First-principles data

Compound & Symmetry & Case & Functional & Calculated lowest direct band-gap energy E_dir [eV] & experiment \\
\hline
WSTe & R3m & sheet, 2 layers & LDA (VWN) & 0.607 & - \\
wurtzite CuH & - & (10-10) face, 12.2 Å thick film & PBE+D3 & 1.061 & - \\
AuBr & P4_2/ncm, tetragonal & isolated sheet, N = 2 layers & HSE06 & 2.703 & - \\
α-PbF2 & Pnma & (001) surface, 15.3 Å film & HSE06@PBE & 5.862 & bulk PbF2 (CaF2 type, Fm-3m): band gap = 5.0 eV (approximate) \\
Ti2Pt2GeSi & R3m, rhombohedral & - & PBEsol & 1.195 & - \\
In2Ga3As5 & R3m & - & r2SCAN+D3(BJ) & 0.220 & Ga0.6In0.4As (alloy, F-43m): band gap = 0.9 eV (polycrystal, direct, n-type, extrapolated to 0 K, optical absorption) \\
Rh2O3(II)-type Al2O3 & - & (010) face, 4.8 Å thick film & optB88-vdW & 2.436 & bulk Al2O3 (hR10, R-3c): band gap = 8.7 eV (ceramic, >99% purity) \\
1T-HfS2 & P-3m1, trigonal & isolated sheet, N = 2 layers & PBE+D3(BJ) & 2.017 & - \\
YSc2N3 & Immm, orthorhombic & (010) face, 9.4 Å thick film & HSE06 & 1.183 & - \\
chalcopyrite AgAlSe2 & - & (110) face, 4.2 Å thick film & PBEsol & 2.857 & bulk AgAlSe2 (chalcopyrite, I-42d): band gap = 2.55 eV \\
diamond cubic Si & - & (001) face, film thickness: 10.9 Å, termination: H & HSE06 & 1.852 & bulk Si (Fd-3m): smallest direct gap = 3.4 eV (298 K, at Γ) \\
TaAs & I4_1md, tetragonal & (100) face, 3.4 Å thick film & HSEsol & 0.466 & - \\